Computed values

formula & system & functional & remark & Zn 2p3/2 binding energy (referenced to the vacuum level of the adsorbate-free surface, calibrated to one measured line) [eV] \\
\hline
hydroxyl-covered wurtzite-type ZnO(0001) bearing 5.6 bridge-bonded OH groups per square nanometer & surface Zn atom (bonded to 4 O; 1.2 Å below the adsorbate-free surface's top heavy atom) beside intact adsorbed iPrOH, adsorbed at an areal density of 0.92/nm² & PBEsol ΔSCF on r2SCAN+rVV10 geometries & the slab has an unscreened polarization field; the slab's own field lowers the top's lines by roughly 0.2 eV against the substrate's; its calibration, in a metal, may not carry over; at best metastable, as a reacted form is lower; a bond of the surface opens & 1024.19 \\